Simulation summary

TiMn<sub>6</sub>Al<sub>5</sub> (Immm) | r2SCAN | energy of the cheapest swap of two unlike atoms: -0.03 eV
Sc<sub>2</sub>In<sub>2</sub>S (R-3m) | r2SCAN (remark: another defect is cheaper) | energy of the cheapest swap of two unlike atoms: 1.96 eV